Calculations on O vacancy with added N near the amorphous HfO2/amorphous InGa3Zn2O8 interface (1.0 Å deep in a-HfO2, measured from interface 1) with DFT-HSE06 (remark: one site in one model; shallow levels aren't counted; includes a wider rearrangement of the stack) yield a stable charge with the Fermi level at the VBM of amorphous InGa3Zn2O8 of 4 e and a stable charge with the Fermi level at the CBM of amorphous InGa3Zn2O8 of -1 e. Calculations on substitutional silicon (Si_Ga) with additional hydrogen near the a-Al2O3/a-InGa3Zn2O8 heterointerface (2.0 Å deep in a-InGa3Zn2O8, measured from interface 1) with TASK (remark: one site in one model; shallow levels aren't counted; the passivant doesn't stay bonded at the defect; includes a wider rearrangement of the stack; its depth differs with its charge) yield a stable charge with the Fermi level at the VBM of amorphous InGa3Zn2O8 of 2 e and a stable charge with the Fermi level at the CBM of amorphous InGa3Zn2O8 of 0.00 e.